Crystal  System  Theory  Remark  per-atom dissociation energy of the supported cluster into isolated adatoms [eV]  ΔE for detaching one adatom to infinite separation on the surface [eV]  Energy per atom relative to the bulk metal [eV]  Cohesive energy per atom of the adsorbed cluster, including its bonding to the surface, vs. free atoms (positive = bound) [eV]  ΔE of fission into supported clusters of size 2 and 2 [eV]
Ir4 cluster on Ru(0001)  minimum-energy configuration found, non-reacted with the surface  RPBE  the same calculation in r2SCAN+rVV10 missed its lab check; a larger cell may hold a lower, longer shape  0.35  0.51  0.75  5.77  0.77